First-principles data

Crystal; System; Functional; Remark; Bader atomic charge of Ga [e]; Total net charge on the ligands (Bader) [e]; Displacement of the Ga atom away from the surface [angstrom]; Smallest bond length linking the gallium atom to the surface [angstrom]; Number of surface bonds retained by the Ga atom
fluorinated β-Ga2O3(010), with 11.6 F per nm²; "top Ga atom (originally bonded to 3 F and 2 O) carrying 2 dmae (the surface has 2 F fewer; dmae = 2-dimethylaminoethoxide), 1.37 nm² cell"; r2SCAN+rVV10; "a state may be metastable; the surface is metastable, as it has a lower form"; 2.03; -0.92; 0.00; 1.85; 3